First-principles data

crystal; symmetry; case; functional; remark; result; expt.
L12 FePd₃; Pm3̄m; Mn-for-Pd substitution, 1 in 24; MACE-MPA-0 (machine-learned potential); -; substitution energy -0.05 eV; -
C₃GeSi₄; Pmc2₁; -; GGA-PBEsol; -; average volume per atom 12.4 Å³/atom; -
As₂GaIn₂Sb; Pmm2; -; HSE06 hybrid DFT; doubtful: the cell isn't fully relaxed; "calculated maximum gap around the Fermi energy 0.242 eV; calculated electronic gap between occupied and empty levels 0.242 eV"; -
CaGa₄O₇; C2/c; Br-for-O substitution (site 3 of 4), 1 in 14; HSE06 hybrid DFT; -; "calculated maximum gap around the Fermi energy 3.813 eV; calculated electronic gap between occupied and empty levels 0.000 eV"; -
C₂SSiTi₄; P6̄m2; -; r2SCAN+D3(BJ); -; electronic density of states near the Fermi level (within about 0.4 eV) 0.343 states/eV per atom; -
AgCuNiSn (100); Ama2; 8.7 Å film; DFT-LDA; -; electronic density of states near the Fermi level (within about 0.2 eV) 0.468 states/eV per atom; -
GeNiSiY₆; P6̄; -; HSE06 hybrid DFT; -; calculated band gap 0.00 eV; -
Ge₂RuZr₂; P4/mbm; neutral Zr-on-Ru antisite, 30-atom cell; r2SCAN meta-GGA; -; "average outward relaxation of the first-neighbor shell around the defect 0.091 Å; max. displacement of host atoms 0.228 Å"; -
Ba2Mg2ScBi4; C2/m; -; GGA-PBEsol; -; ΔH_f -0.72 eV atom⁻¹; -
Mn3PtS8; R-3m; -; r2SCAN meta-GGA; doubtful: it includes the strain energy of another functional's geometry; ΔH_f -0.71 eV atom⁻¹; -
As₄In₂MgSn; I4̄2m; Bi-for-Mg substitution, 1 in 5; r2SCAN meta-GGA; -; "a-axis length 6.158 Å; unit-cell edge length c 12.14 Å; avg. dopant–NN distance (4 neighbors) 2.860 Å; volumetric strain based on volume per atom 2.572 %"; -
CoMn₃ (110); Fm3̄m; 7.9 Å film; vdW-DF-cx; -; "electronic density of states near the Fermi level (within about 0.2 eV) 1.144 states/eV per atom; spin polarisation near the Fermi level -13.59 %; maximum site-projected spin moment 3.916 μB"; -
Ge₄SnSr₂Zn₃; P4̄m2; neutral Zn-on-Ge antisite (site 1 of 3), 30-atom cell, from the pure elements; MACE-MPA-0 (machine-learned potential); -; defect formation enthalpy ΔH_f 0.13 eV; -
RhTa; -; (001) slab, about 11 Å thick ({0001} on the underlying hexagonal axes), with Co for the outermost Rh; GGA-PBEsol; -; "mean nearest-neighbour distance 2.583 Å; vertical distance between the top and bottom atoms 8.930 Å; separation between a replacement atom and the closest atom in the rest of the thin film 2.453 Å"; -
Al₃Zn (110); P4/mmm; 10.0 Å film; HSE06 hybrid DFT; -; workfunction 4.41 eV; -
K2H6SnO6; R-3; neutral H vacancy, 60-atom cell; r2SCAN meta-GGA; -; calculated electronic gap between occupied and empty levels 1.880 eV; -
AuBiLa; P6₃/mmc; Ag-for-Au substitution, 1 in 12; r2SCAN+rVV10; -; substitution energy 0.43 eV; -
trinickel phosphide (Ni₃P); Cmcm; (001) facet, 13.1 Å film; r2SCAN+rVV10; -; E_surf 2.46 J/m2; -
Al₂Co₅Ti₃ (101); P4/mmm; 11.4 Å film; r2SCAN meta-GGA; doubtful; magnetic moment per atom 0.35 μB/atom; -
K2CdGeSeS3; Cm; -; r2SCAN meta-GGA; -; average volume per atom 25.5 Å³/atom; -
HfNi₆Sb; P4/mmm; neutral Ni vacancy defect (next to 8 Ni and 4 Sb), 32-atom cell; HLE17; -; electronic density of states near the Fermi level (within about 0.4 eV) 0.540 states/eV per atom; -
ruthenium diboride (RuB₂); -; (100) slab, about 10 Å thick, with Ir for the outermost Ru; HSE06 hybrid DFT; -; workfunction 5.28 eV; -
rock-salt indium monoarsenide (110); -; 12.0 Å film; v2-sregTM; -; workfunction 4.76 eV; InAs (F-43m): work function 4.9 eV (single crystal, (110) face, n-type)
Cd₄S₃Te (010); Cm; 8.5 Å film; HISS+SOC; -; CBM depth below vacuum 3.73 eV; -
Ca4Ir; I41/amd; (001) surface, 6.1 Å film; r2SCAN+SOC; -; workfunction 2.96 eV; -
Hf3TiP4; -; (11-20) film, about 7 Å thick; GGA-PBEsol; -; electronic density of states near the Fermi level (within about 0.2 eV) 0.603 states/eV per atom; -
Pt₂SrZr; -; (110) slab, about 10 Å thick (on the ordered crystal's own axes), with La for the outermost Sr; r2SCAN meta-GGA; -; calculated band gap 0.00 eV; -
AgS₂Y (110); C2/m; 11.5 Å film; r2SCAN meta-GGA; -; E_surf 0.67 J/m2; -
Br₅ClCs₂W; I4mm; Na-for-Cs substitution, 1 in 8; GGA-PBEsol; -; electronic density of states near the Fermi level (within about 0.4 eV) 0.803 states/eV per atom; -
zinc orthosilicate phase II; -; Re-for-Si substitution, 1 in 4; DFT-LDA; doubtful: the moment doesn't fit the electron count, so bands are partly filled on this k-mesh; "cell spin magnetic moment 1.263 μB; maximum site-projected spin moment 0.970 μB"; -
CoPt; -; (101̄0) slab, about 9 Å thick; GGA-PBEsol; -; calculated band gap 0.00 eV; -
CuGe₂Pt₃Sc₃ (101̄0); P6̄2m; 5.7 Å film; r2SCAN+SOC; doubtful: it includes the strain energy of another functional's geometry; E_surf 1.85 J/m2; -